Computed values

Crystal, Case, Method, Remark, Result
bare GaAs(110), "surface Ga atom (bonded to 3 As, and to O of the adsorbate; 0.5 Å below the adsorbate-free surface's top heavy atom) beside intact adsorbed MeOH, coverage 0.74 per nm²", PBEsol ΔSCF on r²SCAN+rVV10 geometries, "its lab check passed, but had no case like this; its calibration, in a metal, may not carry over", Ga 2p3/2 XPS binding energy referred to the vacuum level of the surface before adsorption and calibrated to a single measured peak 1121.83 eV
pristine am-InGaZnO4 surface, "surface Ga atom (bonded to 3 O, and to Cl of the adsorbate; 1.2 Å below the adsorbate-free surface's top heavy atom) beside intact adsorbed TaCl5, adsorbed at an areal density of 0.86/nm²", r²SCAN ΔSCF on r²SCAN+rVV10 geometries, "its lab check passed, but had no case like this; one small patch, and a learned potential made the glass; partly dissociated, with a bond stretched by over 18%; its calibration, in a metal, may not carry over; a bond of the surface opens", Ga 2p3/2 XPS binding energy referred to the vacuum level of the surface before adsorption and calibrated to a single measured peak 1123.96 eV
bare GaN(10-10), surface Ga atom (bonded to 3 N; 0.3 Å below the surface's top heavy atom; one of 6 alike), HSE06 ΔSCF on r²SCAN+rVV10 geometries, "its lab check passed, but had no case like this; its calibration, in a metal, may not carry over", "Ga 2p3/2 BE (vs. E_vac, one-point calibration to experiment) 1122.27 eV"